We ran TASK on V_O near the a-HfO2/a-In3GaZn2O8 interface (0.8 Å from interface 1 on the amorphous HfO2 side) (remark: one site in one model; shallow levels aren't counted; the defect moves or rebonds away from this site; a lower structure may be missing) and found that its stable defect charge from VBM to CBM of amorphous In3GaZn2O8 is 2 e.

We ran hybrid DFT (HSE06) on H_i near the a-Al2O3/a-In3GaZn2O8 interface (z = 3.2 Å into a-Al2O3 (z = 0 at interface 1), nearest bonded atoms 1 O at q = +1 and 3 Al at q = -1) (remark: one site in one model; shallow levels aren't counted) and found that its stable defect charge from VBM to CBM of amorphous In3GaZn2O8 is 1 e.